| compound | system | functional | remark | result |
|---|---|---|---|---|
| freestanding (111)-oriented film of cubic HfO2 (P-43m, 5 cation layers thick) | in-plane lattice relaxed, with areas as cut, bare, held to its symmetry | one-shot HSE06 on r²SCAN+rVV10 orbitals and geometries | not checked against measurements; keeps its phase only while its symmetry is held; the k-mesh can miss a band edge | electron affinity (from the bulk band edge, face with the higher vacuum level) 2.51 eV; electron affinity (from the bulk band edge, face with the lower vacuum level) 1.92 eV |
| the reaction CH3CH2CH* → CH3CH2C* + H* on Si-terminated ZrSi2(021) (axes c < a < b) | - | harmonic transition-state theory on RPBE//rev-vdW-DF2 | - | log10 of the forward rate constant in s⁻¹ (200 °C) 4.9; log10 of the forward rate constant in s⁻¹ (300 °C) 6.3; log10 of the forward rate constant in s⁻¹ (400 °C) 7.3; log10 of the backward rate constant in s⁻¹ (300 °C, per site at unit coverages) 4.0 |
| methylated amorphous SiO2 with 2.8 Si-CH3/nm² and 1.4 OH/nm² (model of SiOCH) | reaction C4H10O3P* + H* → BuPO3H2 at a full inhibitor layer of butylphosphonic acid (bound by BuPO3H2 + OH* → PC4H10O3* + H2O; 0.7 per nm²), 1.45 nm² supercell | r²SCAN+rVV10 | one patch of a glass that a learned potential made; the saddle may be that of another motion; the slab may have a lower form | Bader charge of the reacting Si atom at the transition state 3.33 e; Bader charge of the reacting H atom at the transition state 0.61 e |
| wurtzite Al0.67Sc0.33N co-doped with Si on 2.08% of cation sites and C on 2.08% of anion sites | cell and ions relaxed to zero stress, single Al31Sc16SiCN47 SQS cell | HSE06 | not checked against measurements | lattice constant a 3.265 Å; lattice constant c 4.983 Å |
| m-phase HfO2(001) on an amorphous SiO2 layer | O atom (bonded to 1 Si at 1.71 Å and 2 Hf at 2.10 to 2.12 Å; 2.1 Å from the defect's centre; 0.5 Å into the monoclinic HfO2 from the interface) at an O vacancy (charge +2; 2.6 Å into the monoclinic HfO2 from the interface) in a stack | r²SCAN ΔSCF on HSE06 geometries | atoms' shifts narrowly missed their lab check; one small model of the interface | core-level O 1s binding-energy shift (relative to the same atom without the defect) 1.37 eV |
| CNC(CH2)NC(ads) → CH2CNC(ads) + CN(ads) on Ru(0001) | - | harmonic transition-state theory on rev-vdW-DF2 | this method missed its lab check on barriers | log10 of the forward rate constant in s⁻¹ (200 °C) 2.7; log10 of the forward rate constant in s⁻¹ (300 °C) 4.7; log10 of the forward rate constant in s⁻¹ (400 °C) 6.0; log10 of the backward rate constant in s⁻¹ (300 °C, per site at unit coverages) 4.4 |
| GaN | defect pair of a missing Ga atom and F incorporated on the N sublattice, defect charge -1, Cs point symmetry | r²SCAN | - | mean distance from F to 3 Ga neighbours (for the defect's F, 72-site cell, one k-point) 2.079 Å; net spin moment 0 μB |
| gas-phase reaction Ta(NtBu)(NMe2)3 → Ta(NtBu)H(NMe2)2 + MeN=CH2 | - | CCSD(T)//PBE0-D3(BJ) | not checked against measurements; the saddle lies below the separated products | activation enthalpy at 298 K (one step) 180.9 kJ/mol |
| amorphous Ga-Zn oxide (Ga:Zn = 5:1) | O atom (bonded to 1 Ga and 2 Zn; 3.41 Å from the defect) at interstitial H (charge -1; as H on metal; nearest metals Zn at 1.7 Å, Ga at 1.7 Å, Zn at 3.1 Å, Ga at 3.2 Å and Zn at 3.2 Å) | HSE06 on r²SCAN geometries | such values missed their lab check; a learned potential made the glass; usually not the lowest form at this charge; includes a lasting rearrangement of the glass | quadrupole coupling C_Q of ¹⁷O 4.90 MHz |
| heavily Sn-doped 4H-SiC (P6_3mc) with 6.25% substitution on the C sublattice (3.0×10²¹ cm⁻³) | dopants: neutral and periodic, site: hexagonal, neighbors: 4 Si, lattice: undoped r2SCAN, site symmetry: 3m, SOC: off | LAK on r²SCAN geometries | not checked against measurements; another form is close in energy, and other methods may prefer it; the doped cell is a semimetal | calculated mean energy of the second-lowest Sn p level in the gap (above the valence band edge) 2.59 eV; calculated bottom of the second-lowest Sn p level in the gap (above the valence band edge) 2.49 eV; calculated top of the second-lowest Sn p level in the gap (above the valence band edge) 2.76 eV; filling of the second-lowest Sn p level in the gap 17 %; share on Sn of the second-lowest Sn p level in the gap 37 % |
| tetragonal rutile SnO2 | vanadium incorporated on the Sn sublattice, charge +1, atom: O with 1 V at 1.88 Å and 2 Sn at 2.14 to 2.15 Å, 1.9 Å from the defect | HSE06 ΔSCF on r²SCAN geometries | such values missed their lab check | core-level O 1s binding-energy shift (relative to the perfect crystal) 0.31 eV |
| amorphous InGaZnO4 (cooled at 3 K/ps) | Zn atom (bonded to 4 O; 3.53 Å from the defect) at interstitial H (charge -1; as a hydroxyl; nearest metals Ga at 2.4 Å, In at 2.5 Å, In at 2.8 Å, In at 3.2 Å and Zn at 3.3 Å) | r²SCAN | not checked against measurements; a learned potential made the glass; it may ionize in a larger cell; metals trap two of the electrons, and in HSE06 such forms are almost never as stable as charge +1; includes a lasting rearrangement of the glass; without the cell's charged background, about 0.2 eV higher per unit of positive charge; with the core hole its sign may differ | initial-state Zn 1s binding-energy shift (relative to its element's mean in the defect-free film) 0.37 eV; initial-state Zn 1s binding-energy shift (relative to the same atom without the defect) -0.11 eV |